Computed values

Formula, Symmetry, Case, Theory, Remark, Result
hexagonal WMoS₄, "P-6m2, No. 187", -, GFN1-xTB (tight binding), doubtful: it relaxed to a cell whose proportions differ from the given one's by over 8%; without LO-TO splitting, top zone-centre optical mode 445 cm^-1
monoclinic Sc₃In₂Al₃N₈, "C2/m, No. 12", "ordered, space group C2/m, 33% unlike pairs", PET-OMAD-S+D3(BJ) (machine-learned potential), -, heat of formation -1.25 eV atom⁻¹
rhombohedral SnSi₆C₇, "R3m, No. 160", +1.5% [11-20] uniaxial strain, GFN1-xTB (tight binding), -, computed smallest valence-to-conduction band gap at the same k-point 2.634 eV
GeBi₂Te₄, -, "2D form, under an in-plane biaxial strain of +4%", PET-OMat-S (machine-learned potential), -, strain energy E_s 17.36 meV atom⁻¹; average in-plane stress (tensile positive) 2.827 N/m
cubic TiRu, "Pm-3m, No. 221", in the unit cell of HfRu, MACE-MPA-0 (machine-learned potential), -, compression modulus 98 GPa
tetragonal ZrAlC₂, "P4/mmm, No. 123", -, GGA-PBE, -, volume per atom 11.7 Å^3/atom
B1 AlN, -, -3% isotropic strain within the (110) plane, GGA-PBE, -, softest optical mode frequency at q = 0 (negative if unstable) 468.8 cm^-1
trigonal WSeTe, "P-3m1, No. 164", -1% isotropic strain within the (0001) plane, rev-vdW-DF2, -, softest optical mode frequency at q = 0 (negative if unstable) 22.80 cm^-1